First-principles data

## the reaction H2* → 2 H* on Ir(211) precovered with 2.2 (MeCp) per nm², 1.82 nm² cell
rev-vdW-DF2 results
remark: not checked against measurements; it may split as it lands
reaction energy (each species adsorbed separately): -1.01 eV

## Rh(C2H4)2(a) → Rh(C2H4)(a) + C2H4(a) on the rhodium (100) surface
rev-vdW-DF2 results
remark: this method puts whole depositions too far uphill
reaction energy (each species adsorbed separately): -0.01 eV